First-principles data

r2SCAN+rVV10 predicts that the reaction O-H* + W(NtBu)2(NMe2)2 → O-W(NtBu)2(NMe2)* + HNMe2 (first ligand exchange) on hydroxylated HfO2 (monoclinic) (-111), 2.3 terminal + 2.3 bridging OH/nm^2 (1.31 nm² simulation cell) has a W-O internuclear distance across the new bond in the optimized product structure of 1.92 Å.